PBEsol run on SnAs [I4mm], (100) surface, 9.9 Å film finished: surface energy = 0.7 J/m²